DFT results

Cd2Sn2S3Te [Amm2] (on the lattice of Pb2Sn2S3Te) was studied in rVV10, where its density of states within about 0.2 eV of the Fermi energy equals 0.170 states/eV per atom. orthorhombic Hf₂NbN₃ [Immm] was studied in GGA-PBEsol, where its density of states within about 0.2 eV of the Fermi energy equals 0.308 states/eV per atom. tetragonal RbNaGa₂Si₂ [P4mm] (constrained to the RbNaAl₂Si₂ lattice) was studied in r²SCAN (remark: doubtful), where its density of states within about 0.2 eV of the Fermi energy equals 0.121 states/eV per atom. Within DFT-LDA, cubic MnPt₇ [Fm-3m] (remark: not the ground state) is found to have a density of states within about 0.2 eV of the Fermi energy of 1.333 states/eV per atom, a spin polarisation near the Fermi level of 9.36 % and a max. atomic spin moment ms of 3.728 μ_B. Within GGA-PBEsol, cubic Fe₅Al₃ [Im-3m] is found to have a density of states within about 0.2 eV of the Fermi energy of 0.945 states/eV per atom, a spin polarisation near the Fermi level of -43.84 % and a max. atomic spin moment ms of 2.154 μ_B. rhombohedral InGaPSb [R3m] was studied in HISS, where its density of states within about 0.2 eV of the Fermi energy equals 0.027 states/eV per atom. tetragonal Sc₃Ni₂Cd [P4/mmm] was studied in DFT-LDA, where its density of states within about 0.2 eV of the Fermi energy equals 0.716 states/eV per atom. Within rVV10, orthorhombic CaAs₂ [Cmcm] (remark: doubtful) is found to have a density of states within about 0.2 eV of the Fermi energy of 0.220 states/eV per atom. tetragonal RhPt₄Al₅ [P4/mmm] (constrained to the RhNi₄Al₅ lattice) was studied in LAK, where its density of states within about 0.2 eV of the Fermi energy equals 0.359 states/eV per atom. tetragonal Ru₃Cu₂Al₅ [P4/mmm] was studied in rSCAN, where its density of states within about 0.2 eV of the Fermi energy equals 0.487 states/eV per atom. Within HSE, tetragonal MgYScCo₂ [I-4m2] is found to have a density of states within about 0.2 eV of the Fermi energy of 0.390 states/eV per atom. Within GGA-PBEsol, orthorhombic ScTiAu₂ [Pmma] is found to have a density of states within about 0.2 eV of the Fermi energy of 0.926 states/eV per atom and a spin polarisation near the Fermi level of 9.02 %. Within WC, cubic Ni₃Sn [Pm-3m] (constrained to the Ni₃Ga lattice) is found to have a density of states within about 0.2 eV of the Fermi energy of 0.578 states/eV per atom, an average Fermi velocity of 1.753 10⁵ m/s and a max. atomic spin moment ms of 0.000 μ_B. NiAl3 [C2/m] (+1% uniaxial strain along [100]) was studied in GGA-PBEsol, where its density of states within about 0.2 eV of the Fermi energy equals 0.474 states/eV per atom, its average Fermi velocity equals 6.687 10⁵ m/s, its E_strain equals 0.096 meV atom⁻¹ and its σ (uniaxial, tension positive) equals 0.417 GPa. Within r²SCAN+SOC, cubic dicobalt silicide [Fm-3m] is found to have a density of states within about 0.2 eV of the Fermi energy of 1.250 states/eV per atom, a max. atomic spin moment ms of 0.428 μ_B and a magnitude of the largest atomic orbital magnetic moment of 0.032 μ_B. Within r²SCAN, CdAu2Sn [Pm] is found to have a density of states within about 0.2 eV of the Fermi energy of 0.321 states/eV per atom, an average Fermi velocity of 9.490 10⁵ m/s, an isotropically averaged Drude plasma energy of 6.931 eV and a ⟨ρλ⟩ (orientational average) of 11.72 10⁻¹⁶ Ω m².